Calculated properties

At the Stillinger-Weber (force field) level, trigonal S4SeTeZn6 (space group P3m1, No. 156) shows a G_H of 35.31 GPa, an aggregate Young's modulus Y (VRH) of 94.74 GPa, a single-crystal elastic constant C11 of 167.0 GPa, a single-crystal elastic constant C12 of 84.79 GPa, a single-crystal elastic constant C13 of 67.17 GPa and a single-crystal elastic constant C33 of 133.9 GPa. At the PET-OMat-S (machine-learned potential) level, hexagonal NiSbTi (space group P63mc, No. 186) shows a G_H of 56.32 GPa, an aggregate Young's modulus Y (VRH) of 145.5 GPa, a single-crystal elastic constant C11 of 222.0 GPa, a single-crystal elastic constant C12 of 119.4 GPa, a single-crystal elastic constant C13 of 65.75 GPa and a single-crystal elastic constant C33 of 145.7 GPa. At the PET-OMAD-S (machine-learned potential) level, monoclinic BiS3Sc (space group P21/m, No. 11) shows a G_H of 16.04 GPa, an aggregate Young's modulus Y (VRH) of 41.18 GPa, a polycrystalline Poisson's ratio ν (Hill average) of 0.283, a polycrystalline longitudinal elastic wave velocity v_l of 3.359 km s⁻¹, a speed of sound (shear waves, polycrystal) of 1.847 km s⁻¹ and a Θ_D (elastic) of 210.4 K. At the PET-OMAD-S (machine-learned potential) level, rhombohedral Cd3Se2Te3Zn2 (space group R3m, No. 160) shows a G_H of 16.89 GPa, an aggregate Young's modulus Y (VRH) of 45.24 GPa, a single-crystal elastic constant C11 of 70.83 GPa, a single-crystal elastic constant C12 of 34.34 GPa, a single-crystal elastic constant C13 of 32.10 GPa and a single-crystal elastic constant C33 of 83.57 GPa.